DFT results

Within r2SCAN+SOC, a neutral Zn monovacancy (V_Zn) (site 1 of 2) in beryllium zinc telluride BeZnTe2 (Cm, No. 8) (relative to the pure elements, supercell of 32 atoms) (remark: doubtful: it includes the strain energy of another functional's geometry) is found to have an energy of formation of 2.36 eV.
Neutral H at an interstitial site (H_i) in Al4GeO10Si (Amm2, No. 38) (relative to the pure elements, supercell of 48 atoms) was studied in r2SCAN+D3(BJ) (remark: doubtful: it includes the strain energy of another functional's geometry), where its energy of formation equals 2.74 eV.
The neutral P self-interstitial (P_i) in Al4AsP3 (Amm2, No. 38) (relative to the pure elements, supercell of 32 atoms) was studied in HSE06 (remark: doubtful: it includes the strain energy of another functional's geometry), where its energy of formation equals 3.76 eV.
A neutral Pt monovacancy (V_Pt) (next to 3 Se and 3 Te) in Pt3S2Se3Te (P3m1, No. 156) (relative to the pure elements, supercell of 36 atoms) was studied in PET-MAD-S 1.6 (machine-learned potential) (remark: doubtful: it includes the strain energy of another functional's geometry), where its energy of formation equals 2.75 eV.
Neutral C at an interstitial site (C_i) in intermetallic Hf4Mn (I4/m, No. 87) (Hf-rich environment, 25 atoms per supercell) was studied in PBEsol, where its energy of formation equals -1.48 eV.
A neutral Se monovacancy (V_Se) (site 2 of 6) in NbSe3TeW (P3m1, No. 156) (relative to the pure elements, supercell of 48 atoms) was studied in PET-MAD-S 1.6 (machine-learned potential) (remark: doubtful: it includes the strain energy of another functional's geometry), where its energy of formation equals 3.92 eV.
Within PBEsol, a neutral Ga-on-In antisite (Ga_In) (site 2 of 2) in indium gallium antimonide InGaSb2 (R3m, No. 160) (relative to the pure elements, supercell of 32 atoms) is found to have an energy of formation of -0.12 eV.
A neutral H monovacancy (V_H) (4-fold site) in lutetium cobalt hydride LuCoH3 (Cmcm, No. 63) (relative to the pure elements, supercell of 30 atoms) was studied in PBEsol, where its energy of formation equals 0.97 eV.
A neutral C monovacancy (V_C) (site 1 of 4) in C6Si5Ti (R3, No. 146) (relative to the pure elements, supercell of 48 atoms) was studied in MACE-MPA-0 (machine-learned potential), where its energy of formation equals 1.26 eV.
Within MS1, a neutral Ge-on-Se antisite (Ge_Se) in Ge5S2SeTe2 (P1, No. 1) (relative to the pure elements, supercell of 50 atoms) (remark: doubtful: it includes the strain energy of another functional's geometry) is found to have an energy of formation of 1.26 eV.
A neutral Ti monovacancy (V_Ti) (next to 4 Ge and 6 Si) in Ge2Si6TaTi3 (C222, No. 21) (relative to the pure elements, supercell of 48 atoms) was studied in PET-MAD-S 1.6 (machine-learned potential), where its energy of formation equals 3.67 eV.
Within r2SCAN+rVV10, a neutral Se monovacancy (V_Se) (next to 2 Co and 2 Ti) in titanium cobalt selenide TiCo2Se3 (P2_1/m, No. 11) (relative to the pure elements, supercell of 24 atoms) is found to have an energy of formation of 3.84 eV.